DD-PBE0 on HSE06 geometries run on diamond cubic Si, W substitutional (W_Si), charge 0, spin 1, about Td symmetry, nucleus: W with 4 Si at 2.44 to 2.45 Å, part of the defect and with the most spin finished: net spin within the atom's Voronoi cell = 1.504 electrons